Q: What does r2SCAN+rVV10 shifted to the HSE06 gap give for HgGa2Br8 (#12)?
A: The onset of direct absorption at 1 per μm is 3.35 eV, the computed onset above band gap is 0.14 eV, the onset of direct absorption at 10 per μm is 3.70 eV, the direct absorption at 589 nm is 0.00 per μm and the efficiency of an ideal solar cell 0.5 μm thick by direct absorption is 2.0 %.

Task: estimate the r2SCAN+rVV10 shifted to the HSE06 gap result for LiAgSr2Br6 (R3).
Answer: onset of direct absorption at 1 per μm 5.40 eV, computed onset above band gap 0.91 eV, onset of direct absorption at 10 per μm 6.03 eV, direct absorption at 589 nm 0.00 per μm and efficiency of an ideal solar cell 0.5 μm thick by direct absorption 0.0 %

Task: estimate the r2SCAN shifted to the HSE06 gap result for K3PuF6 (#14).
Answer: onset of direct absorption at 1 per μm 5.93 eV, computed onset above band gap 2.24 eV, onset of direct absorption at 10 per μm 6.24 eV, direct absorption at 589 nm 0.00 per μm and efficiency of an ideal solar cell 0.5 μm thick by direct absorption 0.0 %

Task: estimate the r2SCAN+rVV10 shifted to the HSE06 gap result for Rb3TaTeSe3 (R3m).
Answer: onset of direct absorption at 1 per μm 2.88 eV, computed onset above band gap 0.01 eV, onset of direct absorption at 10 per μm 3.07 eV, direct absorption at 589 nm 0.00 per μm and efficiency of an ideal solar cell 0.5 μm thick by direct absorption 6.0 %

Q: What does r2SCAN shifted to the HSE06 gap give for barium bismuth tantalate (#36)?
A: The onset of direct absorption at 1 per μm is 4.72 eV, the computed onset above band gap is 0.97 eV, the onset of direct absorption at 10 per μm is 5.10 eV, the direct absorption at 589 nm is 0.00 per μm and the efficiency of an ideal solar cell 0.5 μm thick by direct absorption is 0.0 %.

Task: estimate the r2SCAN shifted to the HSE06 gap result for K2N2SO5 (#62).
Answer: onset of direct absorption at 1 per μm 4.60 eV, computed onset above band gap 0.01 eV, onset of direct absorption at 10 per μm 4.64 eV, direct absorption at 589 nm 0.00 per μm and efficiency of an ideal solar cell 0.5 μm thick by direct absorption 0.0 %

Q: What does r2SCAN+rVV10 shifted to the HSE06 gap give for C5H12CuIN2S (#2)?
A: The onset of direct absorption at 1 per μm is 4.48 eV, the computed onset above band gap is 0.21 eV, the onset of direct absorption at 10 per μm is 4.51 eV, the direct absorption at 589 nm is 0.00 per μm and the efficiency of an ideal solar cell 0.5 μm thick by direct absorption is 0.0 %.

Q: What does r2SCAN+rVV10 shifted to the HSE06 gap give for C6H6BiCl4N3 (#2)?
A: The onset of direct absorption at 1 per μm is 4.00 eV, the computed onset above band gap is 0.12 eV, the onset of direct absorption at 10 per μm is 4.20 eV, the direct absorption at 589 nm is 0.00 per μm and the efficiency of an ideal solar cell 0.5 μm thick by direct absorption is 0.0 %.